First-principles data

Li2TaNbO6 (space group P4/m), at 3 GPa by MACE-MPA-0 (machine-learned potential) → volume per atom 11.5 A^3/atom
AlCu2InO4 (space group P2/m), on the lattice of ScCu2InO4 by DFT (PBE) (remark: doubtful) → m_h* (harmonic average over directions) 1.538 m₀
Ga3InN4 (space group P-43m) by PET-OMAD-S (machine-learned potential) → arithmetic mean of the Voigt and Reuss shear moduli 82.59 GPa, isotropic Young's modulus in the Voigt–Reuss–Hill (VRH) scheme 212.4 GPa, second-order elastic constant C11 233.5 GPa, second-order elastic constant C12 131.3 GPa, second-order elastic constant C44 114.0 GPa, Hill-averaged Poisson ratio 0.286
AlGa3N4 (space group Amm2), [010] axis strained by +2%, remaining dimensions unchanged by DFT (PBEsol) → average nearest-neighbor distance 1.932 Å, minimum first-shell distance around Al 1.913 Å, largest Al–ligand distance in the first coordination shell 1.917 Å
CdZnO2 (space group P3m1) by DFT (PBEsol) → volume per atom 14.0 A^3/atom
Pb5Mg3S7Se (space group R3m), (0001) in-plane biaxial strain of -0.8% by DFT (PBEsol) → ΔE vs. the undeformed cell 0.857 meV atom⁻¹, half-trace of the in-plane stress tensor (compression negative) -0.700 GPa
Al2GaN3 (space group Cm), Cm chemical order, 50% hetero-pairs by DFT (PBE) (remark: doubtful: it includes the strain energy of another functional's geometry) → formation enthalpy -1.01 eV per atom
RuWO4 (space group Cmmm), (010) in-plane biaxial strain of +1% by PET-MAD-S 1.6 (machine-learned potential) → volume per atom 11.1 A^3/atom